Calculated properties

With r2SCAN meta-GGA, we obtain for NbRuV2 (space group Fm-3m, no. 225) a density of states at the Fermi energy of 0.50 per eV per atom.
Calculations on Pt7Sc3Si4 (space group C2/m, no. 12) with r2SCAN meta-GGA yield a density of states at the Fermi energy of 0.41 per eV per atom.
Calculations on InRhU (space group P-62m, no. 189) with r2SCAN meta-GGA yield a density of states at the Fermi energy of 0.99 per eV per atom.
With r2SCAN+rVV10, we obtain for SnNb2Te4 (space group P21/c) a density of states at the Fermi energy of 0.028 per eV per atom.
Calculations on HfNiPdZn (space group I-4m2, no. 119) with r2SCAN meta-GGA yield a density of states at the Fermi energy of 0.34 per eV per atom.
Calculations on Ca2Cu3Ga4Pd (space group P-4m2, no. 115) with r2SCAN meta-GGA yield a density of states at the Fermi energy of 0.42 per eV per atom.
Calculations on MgMnSn4 (space group I4/mcm, no. 140) with r2SCAN meta-GGA yield a density of states at the Fermi energy of 0.45 per eV per atom.
Calculations on Zr2TiTe4 (space group C2/m) with r2SCAN+rVV10 yield a density of states at the Fermi energy of 0.51 per eV per atom.